Simulation summary

Formula; Space group; Case; Theory; Calculated bandgap [eV]; expt.
BeCdSn2SbAs3; Cm; -3.6% biaxial strain in the (001) plane; r2SCAN+D3(BJ); 0.00; -
HgCdSeTe; Pm, No. 6; uniaxial strain ε = +1.6% along [001]; HSE06; 0.49; -
Cs2SeCl4Br2; I4/mmm, No. 139; (001) plane strained biaxially by +3%, remaining dimensions unchanged; GLLB-SC; 3.75; -
Ga3Os; P42/mnm, No. 136; at a pressure of 9 GPa; LDA; 0.55; -
AlCuTi; Immm, No. 71; fixed TiAuAl cell; r²SCAN; 0.00; -
BaLi4N2; I41/amd, No. 141; -; r2SCAN0; 2.52; -
Zr2PdAu; Fm-3m; -; TM; 0.00; -
MgBi2O6; P-31m; -; MS-PBEl; 0.58; MgBi2O6 (phase not stated): band gap = 1.8 eV (approximate, n-type conductor)